Hf3N4 (Fd-3m) by PET-OMat-S (machine-learned potential) => longitudinal sound velocity v_l (polycrystalline) 5.462 km s⁻¹, aggregate shear-wave velocity V_S 2.736 km s⁻¹, Debye temperature derived from elastic moduli 385.7 K
K₂SbNbO₆ (#225) by MACE-MPA-0 (machine-learned potential) => longitudinal sound velocity v_l (polycrystalline) 7.724 km s⁻¹, aggregate shear-wave velocity V_S 4.698 km s⁻¹, Debye temperature derived from elastic moduli 655.4 K
L12 CoNi₃ (#221) by SevenNet-l3i5 (machine-learned potential) => longitudinal sound velocity v_l (polycrystalline) 6.474 km s⁻¹, aggregate shear-wave velocity V_S 3.386 km s⁻¹, Debye temperature derived from elastic moduli 509.5 K
L12 Pt₃Zn (#221) by CHGNet 0.3.0 (machine-learned potential) => longitudinal sound velocity v_l (polycrystalline) 3.730 km s⁻¹, aggregate shear-wave velocity V_S 1.273 km s⁻¹, Debye temperature derived from elastic moduli 173.9 K
CdZnGa₄O₈ (#216) by GFN1-xTB (tight binding) => longitudinal sound velocity v_l (polycrystalline) 4.676 km s⁻¹, aggregate shear-wave velocity V_S 2.281 km s⁻¹, Debye temperature derived from elastic moduli 334.3 K
BaCaZr2O6 (Fm-3m) by SevenNet-0 (machine-learned potential) => longitudinal sound velocity v_l (polycrystalline) 7.314 km s⁻¹, aggregate shear-wave velocity V_S 4.134 km s⁻¹, Debye temperature derived from elastic moduli 556.0 K
LiPt₇ (#225) by GFN1-xTB (tight binding) => longitudinal sound velocity v_l (polycrystalline) 3.428 km s⁻¹, aggregate shear-wave velocity V_S 1.234 km s⁻¹, Debye temperature derived from elastic moduli 166.8 K
Co (Fm-3m) by PBEsol (remark: doubtful) => longitudinal sound velocity v_l (polycrystalline) 6.623 km s⁻¹, aggregate shear-wave velocity V_S 3.574 km s⁻¹, Debye temperature derived from elastic moduli 544.4 K [measured: Debye temperature = 410 K (cubic); Co (P63/mmc): longitudinal speed of sound = 5.73 km/s (298 K), transverse speed of sound = 3.1 km/s (293 K)]
fcc Cu by EAM (force field) => longitudinal sound velocity v_l (polycrystalline) 4.774 km s⁻¹, aggregate shear-wave velocity V_S 2.332 km s⁻¹, Debye temperature derived from elastic moduli 342.4 K [measured: longitudinal speed of sound = 5010 m/s (298 K, rolled), transverse speed of sound = 2325 m/s (298 K, annealed), Debye temperature = 343 K (calorimetric, low temperature)]
FeCo₃ (#221) by EAM (force field) => longitudinal sound velocity v_l (polycrystalline) 5.158 km s⁻¹, aggregate shear-wave velocity V_S 2.425 km s⁻¹, Debye temperature derived from elastic moduli 362.5 K
TaFe₂ (#227) by EAM (force field) => longitudinal sound velocity v_l (polycrystalline) 5.295 km s⁻¹, aggregate shear-wave velocity V_S 2.739 km s⁻¹, Debye temperature derived from elastic moduli 387.9 K
Ag₂Y (#227) by PET-OMat-S (machine-learned potential) => longitudinal sound velocity v_l (polycrystalline) 3.392 km s⁻¹, aggregate shear-wave velocity V_S 1.464 km s⁻¹, Debye temperature derived from elastic moduli 176.0 K
double perovskite Cs₂NaYCl₆ by PET-MAD-S 1.6 (machine-learned potential) => longitudinal sound velocity v_l (polycrystalline) 3.450 km s⁻¹, aggregate shear-wave velocity V_S 1.995 km s⁻¹, Debye temperature derived from elastic moduli 209.8 K
GaBi (#216), at the lattice parameters of GaSb by PET-OMAD-S (machine-learned potential) => longitudinal sound velocity v_l (polycrystalline) 3.158 km s⁻¹, aggregate shear-wave velocity V_S 1.217 km s⁻¹, Debye temperature derived from elastic moduli 134.5 K
In₂PAs (#216) by PET-OMAD-S (machine-learned potential) => longitudinal sound velocity v_l (polycrystalline) 4.305 km s⁻¹, aggregate shear-wave velocity V_S 2.328 km s⁻¹, Debye temperature derived from elastic moduli 258.6 K
cubic CsPbF3 (Pm-3m), at 2 GPa by PET-MAD-S 1.6+D3(BJ) (machine-learned potential) => longitudinal sound velocity v_l (polycrystalline) 3.605 km s⁻¹, aggregate shear-wave velocity V_S 1.765 km s⁻¹, Debye temperature derived from elastic moduli 212.6 K
NaCl-type SnS by PBEsol => longitudinal sound velocity v_l (polycrystalline) 4.565 km s⁻¹, aggregate shear-wave velocity V_S 2.585 km s⁻¹, Debye temperature derived from elastic moduli 296.1 K [measured: SnS (Pnma): longitudinal speed of sound = 3715 m/s (ultrasonic pulse echo), transverse speed of sound = 1701 m/s (ultrasonic pulse echo); SnS (phase not stated): Debye temperature = 270 K (80 K)]
BaI2 (Fm-3m) by PET-MAD-S 1.6 (machine-learned potential) => longitudinal sound velocity v_l (polycrystalline) 2.571 km s⁻¹, aggregate shear-wave velocity V_S 1.200 km s⁻¹, Debye temperature derived from elastic moduli 111.0 K
B2 AlNi by CHGNet 0.3.0 (machine-learned potential) => longitudinal sound velocity v_l (polycrystalline) 5.657 km s⁻¹, aggregate shear-wave velocity V_S 1.952 km s⁻¹, Debye temperature derived from elastic moduli 288.4 K
Nb3Co (Pm-3n) by PET-OMat-S (machine-learned potential) => longitudinal sound velocity v_l (polycrystalline) 5.865 km s⁻¹, aggregate shear-wave velocity V_S 3.118 km s⁻¹, Debye temperature derived from elastic moduli 407.5 K
Ni3Pd (Pm-3m), on the lattice of PdPt3 by PET-OMat-S (machine-learned potential) => longitudinal sound velocity v_l (polycrystalline) 2.865 km s⁻¹, aggregate shear-wave velocity V_S 1.911 km s⁻¹, Debye temperature derived from elastic moduli 249.4 K
half-Heusler YNiBi (#216) by MACE-MPA-0 (machine-learned potential) => longitudinal sound velocity v_l (polycrystalline) 4.393 km s⁻¹, aggregate shear-wave velocity V_S 2.446 km s⁻¹, Debye temperature derived from elastic moduli 285.5 K
Ni₇Au (#225) by EAM (force field) => longitudinal sound velocity v_l (polycrystalline) 4.907 km s⁻¹, aggregate shear-wave velocity V_S 2.531 km s⁻¹, Debye temperature derived from elastic moduli 372.3 K
cubic AlSb, at the lattice parameters of GaSb by PET-OMat-S (machine-learned potential) => longitudinal sound velocity v_l (polycrystalline) 4.633 km s⁻¹, aggregate shear-wave velocity V_S 2.617 km s⁻¹, Debye temperature derived from elastic moduli 278.9 K [measured: unstrained AlSb (F-43m): longitudinal speed of sound = 4.91 km/s, transverse speed of sound = 2.84 km/s, Debye temperature = 292 K]